Calculated properties

Sr2NiPt4Sn3 (#115)
functional: r2SCAN meta-GGA
avg. Bader vol. (Sr): 18.7 Å³
avg. Bader vol. (Ni): 15.3 Å³
avg. Bader vol. (Pt): 26.5 Å³
avg. Bader vol. (Sn): 20.4 Å³

tetragonal PdO (P42/mmc)
functional: r2SCAN meta-GGA
ratio of bulk modulus to shear modulus: 4.98
speed of longitudinal sound waves: 5.30 km/s
vt: 2.11 km/s
average speed of sound: 2.39 km/s
θD: 307 K
minimum phonon thermal conductivity: 0.98 W/m-K

Na4LiPa3Se8 (#166)
functional: r2SCAN+rVV10
formation enthalpy: -1.53 eV atom⁻¹

SrAl2O4 (P6122)
functional: r2SCAN meta-GGA
G-modulus: 46.0 GPa
Young's modulus: 119 GPa
lateral contraction ratio ν: 0.29
volumetric mass density: 3.56 g/cm³
bulk modulus: 95.2 GPa
universal elastic anisotropy (AU): 0.08

ScMgNi10 (Pmmm)
functional: r2SCAN meta-GGA
net magnetic moment μ: 0.38 μB per atom

LaIrSiN (#129)
functional: r2SCAN meta-GGA
density of states at the Fermi level with spin-orbit coupling: 0.27 per eV per atom
cohesive energy per atom with spin-orbit coupling (SOC): 6.32 eV atom⁻¹

Y2PtGa2 (#12)
functional: r2SCAN meta-GGA
real part of the dielectric constant at a wavelength of 633 nm: -4.2
ε2 at 633 nm: 15

high-temperature monoclinic bismuth phosphate
functional: r2SCAN meta-GGA
C11: 91.3 GPa
C12: 34.1 GPa
C13: 36.0 GPa
C22: 183 GPa
C23: 42.7 GPa
C33: 112 GPa

FePuF5 (#15)
functional: HSE06 hybrid DFT
calculated smallest direct gap: 3.42 eV

Sc2ZrAu2 (#127)
functional: r2SCAN meta-GGA
interband ε2 at 0.5 eV: 66
interband ε2 at 0.75 eV: 60
interband ε2 at 1 eV: 50
interband ε2 at 1.25 eV: 41
interband ε2 at 1.5 eV: 32
interband ε2 at 2 eV: 17

Ca2In9Sn (P4/mmm)
functional: r2SCAN meta-GGA
minimum In–In interatomic distance: 3.29 Å
dNN(In–Sn): 3.32 Å
dNN(Ca–In): 3.33 Å

AlAm3O5 (#140)
functional: r2SCAN meta-GGA
average Al Bader charge: 2.53 e
average Am Bader charge: 1.68 e
average O Bader charge: -1.51 e

InAlIrO6 (#163)
functional: r2SCAN meta-GGA
E_above_hull: 42 meV/atom
energy of cohesion: 5.08 eV atom⁻¹
volumetric mass density: 7.26 g/cm³
spin-orbit-corrected formation energy per atom: -1.736 eV atom⁻¹

TiAu6Al (C2/m)
functional: r2SCAN meta-GGA
net magnetic moment μ: 0.00 μB per atom

Rb2MgH3F (#71)
functional: r2SCAN + SOC
r2SCAN band gap with spin-orbit coupling: 3.87 eV

ScPtZn2 (#59)
functional: r2SCAN meta-GGA
interband ε2 at 0.5 eV: 21
interband ε2 at 0.75 eV: 13
interband ε2 at 1 eV: 11
interband ε2 at 1.25 eV: 13
interband ε2 at 1.5 eV: 21
interband ε2 at 2 eV: 24

SrAcGaS4 (#11)
functional: r2SCAN + SOC
valence-band spin splitting Δv: 0.00 meV
coefficient α of the SOC-induced valence-band spin splitting: 0.00 eV Å
conduction band spin-splitting energy: 0.00 meV
spin-splitting coefficient α for conduction electrons: 0.00 eV Å

Sc5AsSe4 (#71)
functional: r2SCAN meta-GGA
Sc 3d orbital occupancy per atom: 1.9
normalized first moment of the occupied Sc 3d projected density of states about EF: -3.31 eV
As 4s orbital occupancy per atom: 1.6
normalized first moment of the occupied As 4s projected density of states about EF: -11.83 eV
As 4p orbital occupancy per atom: 4.1
normalized first moment of the occupied As 4p projected density of states about EF: -3.60 eV

Ta2Mn3Fe (#194)
functional: r2SCAN meta-GGA
bare plasma frequency ωpl: 1.95 eV
r.m.s. Fermi speed: 1.62 ×10⁵ m/s
ρλ: 23.0 ×10⁻¹⁶ Ω m²
lowest free-carrier plasma energy: 1.81 eV
maximum plasma frequency: 2.19 eV
ρ × λ (best axis): 18.7 ×10⁻¹⁶ Ω m²

dititanium carbide (#60)
functional: r2SCAN meta-GGA
volume per atom: 13.0 Å³/atom

RhPdCu3 (#8)
functional: r2SCAN meta-GGA
Rh 4d orbital occupancy per atom: 8.4
normalized first moment of the occupied Rh 4d projected density of states about EF: -2.54 eV
Pd 4d orbital occupancy per atom: 9.4
normalized first moment of the occupied Pd 4d projected density of states about EF: -2.91 eV
Cu 3d orbital occupancy per atom: 9.8
normalized first moment of the occupied Cu 3d projected density of states about EF: -2.55 eV

Ag2CuNiO4 (#10)
functional: r2SCAN+U
formation enthalpy: -0.67 eV atom⁻¹

BiO2 (C2/c)
functional: r2SCAN meta-GGA
hydrostatic pressure coefficient of the energy gap: 3.9 meV/GPa
calculated volume deformation potential of the band gap aV: -0.27 eV
bulk modulus: 69.6 GPa

ZnCr2(PO4)2 (#15)
functional: r2SCAN+U shifted to the HSE06 gap
photon energy hν at the 1 per micron onset of direct absorption: 4.84 eV
calculated E_onset − Eg: 1.43 eV
photon energy hν at the 10 per micron onset of direct absorption: 6.56 eV
absorption coefficient at 589 nm from direct transitions: 0.00 per μm
η_max of an ideal 0.5 μm thick solar cell (direct transitions only): 0.1 %